DFT results

Q: What does HSE06 give for S on O's site next to S on O's site in monoclinic HfO2 (space group P21/c) (charge -1, spin 1/2, on the O site with 3 Hf at a mean 2.08 Å and the O site with 3 Hf at a mean 2.08 Å, about C1 symmetry, nucleus: S with 4 Hf at 2.43 to 2.89 Å and 4 O at 2.65 to 2.74 Å, part of the defect, 2.45 Å from the atom with the most spin)?
A: The net unpaired spin inside the atomic Voronoi polyhedron is 0.007 electrons, the p-orbital spin population in the atom's PAW sphere is -0.001 electrons and the d contribution to the site's PAW-sphere spin magnetisation is 0.002 electrons.

Q: What does PBEsol on HSE06 geometries give for a Cr dopant on a Hf site (CrHf) in ordered Hf<sub>0.5</sub>Zr<sub>0.5</sub>O<sub>2</sub> (space group Pc) (polar orthorhombic phase, Hf and Zr in alternate (001) planes, charge -1, spin 3/2, about C1 symmetry, nucleus: Hf with 7 O at 2.04 to 2.26 Å, 3.43 Å from the atom with the most spin)?
A: The net unpaired spin inside the atomic Voronoi polyhedron is 0.003 electrons.

Q: What does HSE06 give for the La-Nb pair (LaZr–NbZr) in monoclinic zirconium oxide (charge -1, spin 1/2, about C1 symmetry, nucleus: La with 7 O at 2.27 to 2.45 Å, part of the defect, 3.37 Å from the atom with the most spin)?
A: The net unpaired spin inside the atomic Voronoi polyhedron is 0.001 electrons and the f component of the site's PAW-sphere spin magnetisation is 0.001 electrons.

Task: estimate the DD-PBE0 on HSE06 geometries result for C on Si's site next to N on C's site in 3C-SiC (space group F-43m) (3C polytype, charge 0, spin 1/2, about C3v symmetry, nucleus: Si with 4 C at 1.87 to 1.91 Å, 2.66 Å from the atom with the most spin, mean of 3 alike).
Answer: net unpaired spin inside the atomic Voronoi polyhedron 0.030 electrons